DFT results

cubic Ba2PtTe (Fm-3m, No. 225)
functional: r²SCAN
shear modulus: 13 GPa
Young's modulus: 34 GPa

orthorhombic Na2MnCr2O6 (Cmcm, No. 63), (001)-oriented surface
functional: r²SCAN+U
surface energy: 0.74 J/m²